Calculated properties

Formula  Method  Calculated energy band gap [eV]  measured
fluorite-type copper dialuminide  hybrid DFT (HSE06)  0.00  CuAl2 (CuAl2 type, I4/mcm): band gap 0 eV (a metal, no gap)